Simulation summary

formula	symmetry	case	theory	remark	result
substitutional N on the O site plus added F near the a-SiO2/a-InGaZnO4 heterointerface (interface model 2)	-	3.5 Å deep in a-InGaZnO4, measured from interface 1	r²SCAN	one site in one model; the glass itself may hold the carrier; includes a wider rearrangement of the stack; an unsure charge correction; the same calculation in HSE06 missed its lab check	transition level above valence band of amorphous InGaZnO4 (+4/+3) 0.53 eV; transition level above valence band of amorphous InGaZnO4 (+3/+1) 1.32 eV; transition level above valence band of amorphous InGaZnO4 (+3/-2) 1.32 eV
AlF on Al-terminated Al3Ta(110)	-	-	detailed balance with unit sticking on r2SCAN+rVV10//rev-vdW-DF2	the same calculation in rev-vdW-DF2 missed its lab check on binding energies	log10 of the desorption rate constant in s⁻¹ (200 °C) -1.7; log10 of the desorption rate constant in s⁻¹ (300 °C) 1.2; log10 of the desorption rate constant in s⁻¹ (400 °C) 3.2
the CsCl-type RuAl(110) / 6 atomic planes of rock-salt TiN(001) / CsCl-type RuAl(110) junction	-	listed from the bottom up, matched at 7:10:7 surface cells, strained by up to 0.9%, each crystal's close-packed rows turned from the last one's by 9° then 9°	LAK + Landauer transport	the same calculation in r2SCAN missed its lab check on sharp joins of pure metals; an idealized interface	specific resistance 4.73 fΩ m²; mean electron reflection probability 86.5 %; Landauer conductance per area 0.1827 ×10¹⁵ S/m²
gallium zinc oxide (amorphous, 1 Ga per 5 Zn)	-	O atom (bonded to 4 Zn; 2.75 Å from the defect) at an O vacancy (charge +2; the missing O was bonded to 4 Zn; nearest metals Zn at 2.3 Å, Zn at 2.7 Å, Zn at 2.8 Å, Zn at 3.4 Å and Zn at 3.7 Å)	r²SCAN	such values missed their lab check; a learned potential made the glass	quadrupole coupling C_Q of ¹⁷O 2.26 MHz; field-gradient asymmetry η 0.32
gas-phase reaction Al(NH2)(NMe2)2 → Al(NH2)(NMe2) + NMe2	-	-	ωB97M(2)//PBE0-D3(BJ)	not checked against measurements	bond dissociation enthalpy at 298 K 386.1 kJ/mol
hexagonal TaBaSe3	P63/mmc	-	r²SCAN	without dispersion, so weakly bound layers or chains may lie too far apart	lattice constant a 7.239 Å; lattice constant c 5.881 Å
beta-SiC	-	I substituting for C, optimal growth conditions for doping, I at -1.06 eV and C at -0.59 eV on a chemical-potential scale where the pure elements are 0	r2SCAN with HSE06 band edges + a hydrogenic model with r2SCAN's band mass	not converged with the cell's size; not checked against measurements	formation energy with Fermi level at valence band top (charge 0) 10.27 eV
perovskite SrTiO3 with 3 Ba for Sr in 4 formula units	-	lowest arrangement found, (001) film at -3% biaxial strain, space group P4mm, pseudocubic axes a ≤ b	DFT-LDA	not checked against measurements; for one orientation of the dopants	lattice constant a 3.807 Å; lattice constant b 3.807 Å; lattice constant c 4.094 Å; volume per formula unit 59.34 Å³; mean bond angle at the anions that join octahedra 172.3 degrees
hydrogenated amorphous silicon carbonitride (SiCN:H) with 21% H (modelled as Si46N32C26H28)	-	one CO2 molecule, at one cell's lowest site, centred 2.38 Å from the nearest atom of the undisturbed glass, closest contact O to H 2.24 Å, at rest	r2SCAN+rVV10	the glass is a bond-switching model; for the intact gas, which may also react with the glass	Bader charge of the molecule -0.04 e; longest bond length in the molecule 1.172 Å; largest displacement of an atom of the glass 0.14 Å; strain energy of the glass 0.03 eV
gaseous GaMe(NHMe)	-	name: methyl(methylamido)gallium	ωB97X-D3(BJ)	-	Hirshfeld charge on the Ga atom 0.33 e; Hirshfeld charge on the methyl ligand -0.15 e; Hirshfeld charge on the methylamido ligand -0.18 e; Hirshfeld spin population on the Ga atom 0.76; Hirshfeld spin population on the methyl ligand 0.17; Hirshfeld spin population on the methylamido ligand 0.08
reaction Ru(PhEt)(chd)* → Ru(cyclo[C(CHCH3)CHCHCHCHCH])(chd)* + H* on Ru(0001) precovered with 3.8 NH per nm²	-	1.59 nm² cell, PhEt: ethylbenzene, chd: 1,3-cyclohexadiene	r2SCAN+rVV10//rev-vdW-DF2	the same calculation in rev-vdW-DF2 missed its lab check on clean surfaces' barriers; any barrier to entering the layer is left out	energy of the transition state relative to the gas-phase reactant -1.30 eV
reactant complex of the gas-phase oxidative addition Rh(acac)(CO) + H2O → RhH(acac)(OH)(CO)	-	singlet; acac: acetylacetonate	PW6B95-D3(BJ)//ωB97X-D3(BJ)	not checked against measurements	enthalpy at 298 K relative to the separated reactants -95.2 kJ/mol
the sublimation Rh2(C3H3N2)2(CO)4(s) → Rh2(C3H3N2)2(CO)4(g) (C3H3N2 has SMILES c1cn[n-]c1)	-	molecular crystal, space group Pnma, 4 formula units per primitive cell	r2SCAN+rVV10//rev-vdW-DF2	the same calculation in rev-vdW-DF2 missed its lab check on differences between like compounds	static sublimation energy (no vibrations) 123.3 kJ/mol; sublimation enthalpy at 298 K (estimated as the static energy minus 2RT) 118.4 kJ/mol
one excess Co atom in hydrogenated a-SiCN at 39 at.% H	-	ensemble mean over amorphous models, lowest-energy site in each	r2SCAN+rVV10 on r2SCAN geometries	not checked against measurements; the glass is a bond-switching model	transition level above valence band (+2/+1) 0.17 eV; transition level above valence band (+1/0) 1.63 eV; transition level above valence band (0/-1) 2.40 eV
Mn_Ti–V_O pair at a (100)-oriented 180° domain wall of tetragonal PbTiO3	-	with a and b clamped to SrTiO3, charge 0, defect at (0.5, 0.5, 0.5) and (0.5, 0, 0.5) of the non-polar parent's cell, one defect per 65 Å² of wall	r2SCAN on r2SCAN+rVV10 geometries	not checked against measurements	binding energy to the wall (positive if they attract) 0.469 eV; size of its energy difference between the two domains 0.001 eV
the gas-phase dissociative ionization e⁻ + InMe2(nBu) → InMe(nBu) + CH3⁺ + 2 e⁻	-	-	ωB97M-V//ωB97X-D3(BJ)	not checked against measurements	thermochemical threshold energy at 0 K 12.49 eV